With rev-vdW-DF2, we obtain for thiophene adsorbed on bare cubic TaN(100), distorted (molecular adsorption, coverage 0.65 nm⁻²) (remark: the thin slab distorts; the surface is metastable, as it has a lower form) a min. d(C–Ta), adsorbate C to surface Ta of 2.31 Å.